DFT results

formula & symmetry & theory & lowest optical phonon at the zone centre (negative if imaginary) [cm⁻¹] \\
\hline
La3NiAl5 & P-62m & SevenNet-0 (machine-learned potential) & 72.02 \\